First-principles data

formula; symmetry; system; theory; result
monoclinic Sc16S8AsSe15; C2, No. 5; -; DFT (LDA); theoretical energy of the lowest unoccupied state relative to the highest occupied state 0.000 eV
Hg3Zn4Te7; Cm; Cd substituting for Zn (site 4 of 4), 1 in 12; DFT-PBEsol; theoretical energy of the lowest unoccupied state relative to the highest occupied state 0.054 eV
beta-In2S3; -; Sb-on-S substitution (SbS) (site 1 of 3), 1 in 24; DFT-r2SCAN; theoretical energy of the lowest unoccupied state relative to the highest occupied state 0.000 eV
RbSO2H; C2/m; F substituting for O (site 2 of 3), 1 in 16; SCAN0; "theoretical energy of the lowest unoccupied state relative to the highest occupied state 3.385 eV; M_tot per cell 1 μB; maximum spin magnetic moment on a single atom 0.240 μB"